Simulation summary

Compound & Space group & Case & observed & Method & Remark & Result \\
\hline
HfPdFeGa & I$\bar{4}$m2, #119 & applied [001]–[110] shear of +2.4% & - & DFT-HSE06 & - & density of states within about 0.4 eV of the Fermi level 0.247 states/eV per atom; largest spin moment on one atom 2.766 μB \\
CsHgTlCl$_6$ & P312, #149 & uniaxially strained by +3% along [11$\bar{2}$0], zero transverse strain & - & DFT-r2SCAN & - & calculated smallest direct gap 2.460 eV \\
CdCu$_3$O$_4$ & R$\bar{3}$m, #166 & - & - & RPA@r2SCAN & - & formation energy -0.67 eV/atom \\
NpGa$_3$ & P4/mmm, #123 & uniaxial strain ∥ [110]: +0.75% & - & DFT-PBEsol & not the ground state & mean transverse strain -0.179 % \\
NiMn$_2$TiO$_6$ & R3, #146 & - & - & PET-OMat-S (machine-learned potential) & - & shear modulus (Hill average) 76.24 GPa; Young's modulus (Hill average) 197.9 GPa; elastic constant C11 287.7 GPa; elastic constant C12 125.8 GPa; elastic constant C13 102.8 GPa; elastic constant C33 239.5 GPa \\
C$_{15}$H$_7$Cl$_2$N$_4$O$_2$ & P2$_1$/c, #14 & at 1 gigapascals & - & HSE06+D3(BJ) & - & calculated smallest direct gap 0.770 eV; hole mass (harmonic mean over directions) 1.445 m_e \\
TaW$_2$Pb & Ama2, #40 & - & - & vdW-DF-cx & doubtful: it includes the strain energy of another functional's geometry & formation energy 0.59 eV/atom \\
AgCu2SbSe4 & I-42m & - & - & DFT-r2SCAN & - & bulk modulus 60 GPa \\
Ta3Y2S6 & R32 & on the lattice of Ta3In2S6 & - & AM05 & - & calculated band gap 0.00 eV \\
Co$_7$Au$_2$ & P$\bar{3}$1m, #162 & - & - & PBEsol+SOC & - & net magnetic moment 1.29 μB/atom \\
4H-silicon carbide & - & applied [1$\bar{1}$00]–[0001] shear of +2.4% & unstrained SiC (4H, P63mc): hole mass = 1 m_e (300 K) & rMGGAC & - & hole mass (harmonic mean over directions) 0.642 m_e \\
TaMo$_2$B$_2$ & P4/mbm, #127 & +0.8% equibiaxial strain in (001) & - & MVS & - & density of states within about 0.2 eV of the Fermi level 0.489 states/eV per atom \\